monoclinic MnFeP4O12 [C2/c, no. 15]
functional: r2SCAN+U
vibrational Helmholtz energy A_vib at 50 K: 96 meV per atom
vibrational Helmholtz energy A_vib at 100 K: 94 meV per atom
vibrational Helmholtz energy A_vib at 200 K: 86 meV per atom
vibrational Helmholtz energy A_vib at 298 K: 72 meV per atom
vibrational Helmholtz energy A_vib at 600 K: -1 meV per atom
vibrational Helmholtz energy A_vib at 1000 K: -149 meV per atom

orthorhombic CuAlZrS4 [Imma, no. 74]
functional: r2SCAN with spin–orbit coupling
remark: The undoped crystal's own electrons and holes change the coefficient by 10 μV/K or more up to 10¹⁸ per cm³ at 300 K, up to 10¹⁹ at 600 K and up to 10²⁰ at 900 K, and the second set's often at heavier doping and lower temperature too. Those values, of which some even have their sign reversed, hang on the gap, and on giving electrons and holes the same relaxation time. r2SCAN usually makes a gap too narrow. HSE06 gives these bands a gap of 0.86 eV
Seebeck coefficient S of the undoped material at 300 K: -171 uV/K
Seebeck coefficient S of the undoped material at 600 K: -66 uV/K
Seebeck coefficient S of the undoped material at 900 K: -46 uV/K

tetragonal AgAlSiSe4 [I-4, no. 82]
functional: r2SCAN+rVV10 and r2SCAN
remark: signs depend on the cell's orientation
piezoelectric matrix element e14 (stress-charge form): -0.16 C m⁻²
piezoelectric matrix element e15 (stress-charge form): -0.12 C m⁻²
piezoelectric matrix element e31 (stress-charge form): 0.04 C m⁻²
piezoelectric matrix element e36 (stress-charge form): -0.16 C m⁻²

tetragonal YB2C2 [P4/mbm, no. 127]
functional: HSE06 with spin–orbit coupling
intrinsic conductivity per unit relaxation time (σ/τ) at T = 300 K: 610 ×10¹⁸ per Ω m s
intrinsic conductivity per unit relaxation time (σ/τ) at T = 600 K: 600 ×10¹⁸ per Ω m s
intrinsic conductivity per unit relaxation time (σ/τ) at T = 900 K: 600 ×10¹⁸ per Ω m s

trigonal GaSiS3 [P-31m, no. 162], at 300 K
functional: r2SCAN+rVV10
κ_ph: 3.5 W/m-K
lattice thermal conductivity κ_pure of isotopically pure material: 3.5 W/m-K
phonon thermal conductivity for a grain size of 100 nm: 2.4 W/m-K
lattice component of thermal diffusivity: 2.0 mm²/s
volumetric heat capacity at constant volume: 1.78 MJ/(m³ K)
heat-capacity-weighted anharmonic phonon linewidth as a percentage of frequency: 3.5

MnIn3O6 [R-3]
functional: r2SCAN+U and HSE06
static relative permittivity: 12

tetragonal SrTa2O6 [P4/mmm, no. 123], at 600 K
functional: r²SCAN
median MFP of heat-carrying phonons: 3.3 nm
median group velocity v_g of the heat carriers: 3.5 km/s
median heat-carrier lifetime: 0.99 ps

orthorhombic Y3GaS6 [Cmc21, no. 36]
functional: r²SCAN
Y a-axis RMS displacement at 298 K: 0.086 angstrom
u_rms(Y) along b at 298 K: 0.092 angstrom
root mean square atomic displacement (Y, ∥ c, 298 K): 0.086 angstrom
Ga a-axis RMS displacement at 298 K: 0.098 angstrom
u_rms(Ga) along b at 298 K: 0.091 angstrom
root mean square atomic displacement (Ga, ∥ c, 298 K): 0.082 angstrom

pyrite-type ZnSe2
functional: r²SCAN
formation energy relative to the convex hull: 135 meV per atom
cohesive energy: 2.61 eV/atom
mass per unit volume: 5.91 g cm⁻³

tetragonal AgCuIn2S4 [I-4, no. 82], hole carriers
functional: r2SCAN with spin–orbit coupling
remark: The undoped crystal's own electrons and holes change the coefficient by 10 μV/K or more up to 10¹⁹ per cm³ at 600 K and up to 10¹⁹ at 900 K, and the second set's often at heavier doping and lower temperature too. Those values, of which some even have their sign reversed, hang on the gap, and on giving electrons and holes the same relaxation time. r2SCAN usually makes a gap too narrow. HSE06 gives these bands a gap of 1.26 eV
S at carrier concentration 1e+18 cm⁻³ and T = 300 K: 559 uV/K
S at carrier concentration 1e+19 cm⁻³ and T = 300 K: 366 uV/K
S at carrier concentration 1e+20 cm⁻³ and T = 300 K: 204 uV/K
S at carrier concentration 1e+21 cm⁻³ and T = 300 K: 86 uV/K

Nd2O2(CN2) [P-3m1], holes
functional: r2SCAN with spin–orbit coupling
highest power factor normalised by the relaxation time at 300 K: 21 ×10¹⁰ W/(m K² s)
highest power factor normalised by the relaxation time at 600 K: 46 ×10¹⁰ W/(m K² s)
highest power factor normalised by the relaxation time at 900 K: 56 ×10¹⁰ W/(m K² s)

triclinic CuTa2F12 [P-1, no. 2]
functional: r2SCAN+rVV10
formation energy relative to the convex hull: 0.0 meV per atom
cohesive energy: 5.28 eV/atom
mass per unit volume: 5.54 g cm⁻³
heat of formation with spin-orbit effects included: -3.177 eV/atom